Simulation summary

| compound | symmetry | case | method | remark | isotropic ¹⁷O hyperfine coupling a [MHz] | axial ¹⁷O hyperfine coupling b (A∥ = a + 2b) [MHz] | quadrupole coupling eQVzz/h of ¹⁷O [MHz] | net spin on the atom (in its Voronoi cell) [electrons] |
|---|---|---|---|---|---|---|---|---|
| monoclinic HfO2 | P21/c | In on Hf's site, charge +1, spin 1, about C1 symmetry, nucleus: O with 2 Hf at 2.14 to 2.29 Å and 1 In at 2.21 Å, with the most spin | DD-PBE0 on HSE06 geometries | a lower, rearranged state exists | -22.3 | -59.8 | -13.6 | 0.819 |